Simulation summary

AM05 predicts that Zr$_{2}$BAs (space group Cmcm) has a near-Fermi-level density of states (DOS, window half-width ≈ 0.2 eV) of 0.399 states/eV per atom. r²SCAN gives Al$_{3}$Cu$_{4}$ (space group Immm) a near-Fermi-level density of states (DOS, window half-width ≈ 0.2 eV) of 0.166 states/eV per atom. rVV10 gives NbW$_{2}$Se$_{4}$Te$_{2}$ (space group P3m1) a near-Fermi-level density of states (DOS, window half-width ≈ 0.2 eV) of 0.533 states/eV per atom. GGA-PBEsol predicts that CoW$_{4}$Nb$_{5}$ (space group P4/mmm) (remark: not the ground state; doubtful) has a near-Fermi-level density of states (DOS, window half-width ≈ 0.2 eV) of 0.790 states/eV per atom. r²SCAN+D3(BJ) predicts that Pt2Te3 (space group R-3m) has a near-Fermi-level density of states (DOS, window half-width ≈ 0.2 eV) of 0.255 states/eV per atom. N12 gives Ga$_{3}$NBi$_{2}$ (space group P4/mmm) a near-Fermi-level density of states (DOS, window half-width ≈ 0.2 eV) of 0.440 states/eV per atom. MN15-L gives tungsten monocarbide (WC) (space group P4/nmm) (under biaxial strain of +2.25% in the (100) plane, other dimensions fixed) a near-Fermi-level density of states (DOS, window half-width ≈ 0.2 eV) of 0.479 states/eV per atom and an average v$_{F}$ of 7.315 10⁵ m/s. GGA-PBEsol gives Rh$_{2}$CrCa (space group P4/mmm) a near-Fermi-level density of states (DOS, window half-width ≈ 0.2 eV) of 0.801 states/eV per atom, an average v$_{F}$ of 3.161 10⁵ m/s, a spin polarisation near the Fermi level of 36.65 %, a maximum local spin moment of 1.921 Bohr magnetons, a magnetocrystalline anisotropy energy (MAE, easy axis positive) of 0.067 meV/atom and a magneto-crystalline anisotropy energy (MAE) per volume (positive values favour an easy axis) of 0.681 MJ/m³. LDA (VWN) gives LaYZn2Ga2 (space group P-3m1) a near-Fermi-level density of states (DOS, window half-width ≈ 0.2 eV) of 0.529 states/eV per atom. GGA-PBEsol predicts that Rh2Co3 (space group I4/mmm) has a near-Fermi-level density of states (DOS, window half-width ≈ 0.2 eV) of 1.338 states/eV per atom, a spin polarisation near the Fermi level of -21.79 %, a maximum local spin moment of 1.657 Bohr magnetons, a magnetocrystalline anisotropy energy (MAE, easy axis positive) of -0.074 meV/atom, a magneto-crystalline anisotropy energy (MAE) per volume (positive values favour an easy axis) of -1.016 MJ/m³ and an orbital magnetic moment of the most magnetic element of 0.066 Bohr magnetons. DFT-LDA predicts that Sn$_{3}$SSe$_{2}$Te$_{3}$ (space group P3m1) has a near-Fermi-level density of states (DOS, window half-width ≈ 0.2 eV) of 0.298 states/eV per atom. GAM gives ordered NiS$_{0.5}$Se$_{0.5}$ (space group P$\bar{4}$m2) (with the lattice vectors of Pt$_{2}$SSe) a near-Fermi-level density of states (DOS, window half-width ≈ 0.2 eV) of 1.066 states/eV per atom, an average v$_{F}$ of 1.376 10⁵ m/s and a spin polarisation near the Fermi level of -36.09 %. r²SCAN predicts that CoPt2In3 (space group P-3m1) has a near-Fermi-level density of states (DOS, window half-width ≈ 0.2 eV) of 0.308 states/eV per atom, a spin polarisation near the Fermi level of -10.40 % and a maximum local spin moment of 1.781 Bohr magnetons. r²SCAN+D3(BJ) predicts that dizirconium silicide (Zr$_{2}$Si) (space group I4/mcm) has a near-Fermi-level density of states (DOS, window half-width ≈ 0.2 eV) of 0.438 states/eV per atom. GGA-PBEsol predicts that Pt$_{4}$Rh$_{5}$ (space group I4/mmm) (under uniaxial strain of +1.5% in the [110] direction, other dimensions fixed) has a near-Fermi-level density of states (DOS, window half-width ≈ 0.2 eV) of 1.751 states/eV per atom, a total energy per atom referenced to zero strain of 4.070 meV/atom and a uniaxial stress (+ tensile, − compressive) of 6.129 GPa. HSE gives InLi$_{2}$Gd$_{2}$ (space group P4/mbm) a near-Fermi-level density of states (DOS, window half-width ≈ 0.2 eV) of 0.458 states/eV per atom, a spin polarisation near the Fermi level of -22.76 % and a maximum local spin moment of 7.530 Bohr magnetons. r²SCAN-L gives A15 Cr3Pt (space group Pm-3n) a near-Fermi-level density of states (DOS, window half-width ≈ 0.2 eV) of 1.499 states/eV per atom. DFT-LDA gives AuLaSi (space group P6$_{3}$mc) (with the lattice vectors of LaAuGe) (remark: doubtful: the average over energy may be far from the value at the Fermi level itself, and can even change the other way) a near-Fermi-level density of states (DOS, window half-width ≈ 0.2 eV) of 0.515 states/eV per atom. r²SCAN predicts that Pt$_{3}$IrW$_{4}$ (space group Fmm2) (under uniaxial strain of +0.8% in the [010] direction) has a near-Fermi-level density of states (DOS, window half-width ≈ 0.2 eV) of 0.510 states/eV per atom, a total energy per atom referenced to zero strain of 1.695 meV/atom and a uniaxial stress (+ tensile, − compressive) of 4.413 GPa. HSE gives Hf$_{3}$B$_{2}$ (space group P4/mbm) a near-Fermi-level density of states (DOS, window half-width ≈ 0.2 eV) of 0.758 states/eV per atom, a Hill-averaged shear modulus G$_{H}$ of 94.15 GPa, an isotropic Young's modulus in the Voigt–Reuss–Hill (VRH) scheme of 237.6 GPa, a second-order elastic constant C$_{11}$ of 273.0 GPa, a second-order elastic constant C$_{12}$ of 127.5 GPa and a second-order elastic constant C$_{13}$ of 111.8 GPa. DFT-LDA predicts that SnHf$_{3}$ (space group Pm$\bar{3}$n) (with the lattice vectors of Ta$_{3}$Sn) has a near-Fermi-level density of states (DOS, window half-width ≈ 0.2 eV) of 1.040 states/eV per atom. GGA-PBEsol predicts that Zn$_{4}$AuCdBa$_{2}$ (space group Pm) (with the lattice vectors of Ca$_{2}$CdAuZn$_{4}$) (remark: doubtful: it relaxed to a cell whose proportions differ from the given one's by over 8%) has a near-Fermi-level density of states (DOS, window half-width ≈ 0.2 eV) of 0.512 states/eV per atom. DFT-LDA gives Pd$_{3}$Co$_{3}$Fe (space group Imm2) a near-Fermi-level density of states (DOS, window half-width ≈ 0.2 eV) of 0.865 states/eV per atom, a spin polarisation near the Fermi level of -67.14 % and a maximum local spin moment of 2.830 Bohr magnetons. rev-vdW-DF2 gives titanium disulphide (TiS$_{2}$) (space group P6$_{3}$/mmc) a near-Fermi-level density of states (DOS, window half-width ≈ 0.2 eV) of 0.376 states/eV per atom.